{"compound": "Ta diffusion along the coincidence interface of Ru(0001) with Si-terminated 3C-SiC(111)", "system": "matched at 4:3 surface cells, rotated by 30°, SiC strained by 1.4% and 1.4%", "method": "DFT-r2SCAN", "remark": "this method missed its lab check; an idealized interface", "migration energy of the Ta–vacancy pair on Ru sites along [2-1-10] [eV]": 2.71, "migration energy of the Ta–vacancy pair on Ru sites along [01-10] [eV]": 2.71}